r²SCAN run on Sc8Te3 (No. 12), (20-1) slab, Te-terminated, with ScTe beneath finished: electron work function = 3.90 eV
r²SCAN run on MoCo3Al2 (P4/mmm), (001) surface, ending in half a plane of Al over Co finished: electron work function = 4.32 eV
r²SCAN run on hexagonal diamond elemental silicon, (10-10) slab, Si-terminated, with Si beneath finished: electron work function = 4.91 eV [experiment: Si (cubic, Fd-3m): work function 4.6 eV (300 K)]
r²SCAN run on GeNiTm (No. 62), (100) slab, Tm-terminated, with NiGe beneath finished: electron work function = 2.59 eV
r²SCAN run on YbNi3 (R-3m), (0001) surface, ending in Ni over Yb finished: electron work function = 3.47 eV
r²SCAN run on GeSbV6 (No. 200), (110) slab, GeSb-terminated, with 2 V beneath finished: electron work function = 4.65 eV
r²SCAN run on Ta3Ru5B2 (P4/mbm), (210) surface, ending in 2 B (out of Ru2B2) over Ru finished: electron work function = 4.74 eV
r²SCAN run on Ti3P-type Nb3Si, (001) slab, Nb-terminated, with Nb and NbSi beneath finished: electron work function = 3.52 eV
r²SCAN run on Mo4O11 (No. 62), (010) slab, terminated by a half-occupied layer of O, with Mo4O4 beneath finished: electron work function = 5.97 eV
r²SCAN run on CsCl-type SmZn, (100) slab, Sm-terminated, with Zn beneath finished: electron work function = 3.17 eV
r²SCAN run on gamma′-trinickel aluminide, (100) slab, terminated by 2 Ni, with NiAl beneath finished: electron work function = 4.71 eV
r²SCAN run on B6Dy2Ru (No. 55), (100) slab, terminated by Dy (out of DyB), with B and DyB beneath finished: electron work function = 3.11 eV
r²SCAN run on YMnRuGe2 (I-4m2), (001) surface, ending in Ge over MnRu finished: electron work function = 4.78 eV
r²SCAN run on Hf6Rh7Al16 (Fm-3m), (110) surface, ending in half a plane of Al over Hf2Rh3Al8 finished: electron work function = 4.39 eV
r²SCAN run on ScZr3N (Pm-3m), (111) surface, ending in N over ScZr3 finished: electron work function = 4.19 eV
r²SCAN run on AlPt4Zn3 (No. 139), (101) slab, terminated by a half-occupied layer of Pt, with Zn, Pt and Al beneath finished: electron work function = 4.82 eV
r²SCAN run on VCoNiRh (Pmmm), (111) surface, ending in VCoNiRh over VCoNiRh finished: electron work function = 4.98 eV
r²SCAN run on TiPd6In (P4/mmm), (001) surface, ending in 2 Pd over TiPd finished: electron work function = 4.58 eV
r²SCAN run on S7Y5 (No. 12), (101) slab, S-terminated, with S, S and Y beneath finished: electron work function = 3.83 eV
r²SCAN run on Zr2Ti2N3 (C2/m), (31-1) surface, ending in Ti over Zr2N3 finished: electron work function = 2.97 eV
r²SCAN run on Cu2ErSi2 (No. 139), (001) slab, Er-terminated, with Si beneath finished: electron work function = 2.37 eV
r²SCAN run on NdSnZn (No. 194), (0001) slab, Zn-terminated, with Sn beneath finished: electron work function = 4.70 eV
r²SCAN run on Ge3Li2Nd2 (No. 63), (010) slab, terminated by 2 Li, with Ge beneath finished: electron work function = 3.22 eV
r²SCAN run on Ti5Si3 (pentatitanium trisilicide) (No. 140), (110) slab, terminated by 2 Ti, with Ti2Si2 beneath finished: electron work function = 3.52 eV [experiment: Ti5Si3 (P63/mcm): work function 3.71 eV]
r²SCAN run on half-Heusler PtSbSc, (100) slab, ScSb-terminated, with Pt beneath finished: electron work function = 3.37 eV
r²SCAN run on CuMnO6Te (No. 102), (001) slab, MnO2-terminated, with TeO2 beneath finished: electron work function = 5.14 eV
r²SCAN run on Ba6ZnAl (I4/mmm), (101) surface, ending in Ba over Ba and Zn finished: electron work function = 2.29 eV
r²SCAN run on ZrS (I41md), (001) surface, ending in S over Zr finished: electron work function = 4.43 eV
r²SCAN run on PdScZn (No. 63), (010) slab, Pd-terminated, with Sc beneath finished: electron work function = 3.82 eV
r²SCAN run on AuCu2Ga (No. 59), (010) slab, AuGa-terminated, with 2 Cu beneath finished: electron work function = 4.64 eV
r²SCAN run on CaGe (No. 63), (001) slab, terminated by a half-occupied layer of CaGe, with CaGe beneath finished: electron work function = 3.35 eV
r²SCAN run on B2CoNb (No. 62), (100) slab, Nb-terminated, with B beneath finished: electron work function = 4.15 eV